Computed values

monoclinic Ir3PdSn4 in P2/m by DFT-r2SCAN => states at the Fermi level per eV per atom of its element (Ir 5d) 0.42, states at the Fermi level per eV per atom of its element (Pd 4d) 0.19, states at the Fermi level per eV per atom of its element (Sn 5s) 0.054, states at the Fermi level per eV per atom of its element (Sn 5p) 0.32
rhombohedral Ag2NiCr3Se8 in R-3m by DFT-r2SCAN => states at the Fermi level per eV per atom of its element (Ag 4d) 0.17, states at the Fermi level per eV per atom of its element (Ni 3d) 0.18, states at the Fermi level per eV per atom of its element (Cr 3d) 0.18, states at the Fermi level per eV per atom of its element (Se 4p) 0.40
orthorhombic Ca3Ag4Ga4 in Immm by DFT-r2SCAN => states at the Fermi level per eV per atom of its element (Ca 3d) 0.37, states at the Fermi level per eV per atom of its element (Ag 4d) 0.070, states at the Fermi level per eV per atom of its element (Ga 4s) 0.045, states at the Fermi level per eV per atom of its element (Ga 4p) 0.70
tetragonal YFe2B2 in I4/mmm by DFT-r2SCAN => states at the Fermi level per eV per atom of its element (Y 4d) 0.24, states at the Fermi level per eV per atom of its element (Fe 3d) 0.50, states at the Fermi level per eV per atom of its element (B 2p) 0.15